ScZrN2 in P4/mmm / r²SCAN / spin polarisation of the current, negative for the minority spin: 0.00 % / lowest plasma frequency of any direction: 6.50 eV / highest plasma frequency of any direction: 6.55 eV / resistivity times mean free path: 11.1 10⁻¹⁶ Ω m² / resistivity times mean free path, along the best axis: 11.0 10⁻¹⁶ Ω m² / resistivity times mean free path, along the worst axis: 11.2 10⁻¹⁶ Ω m²
CaZn$_3$O$_4$ in Pmn2$_1$, (110) surface / r²SCAN / surface energy: 1.03 J/m²
barium platinate (BaPtO3) in Pnma, (011)-oriented surface / r²SCAN / ionization potential: 3.51 eV
Ca$_2$ZnFeSi$_4$O$_{12}$ in C2 / r2SCAN+U / bulk modulus: 117 GPa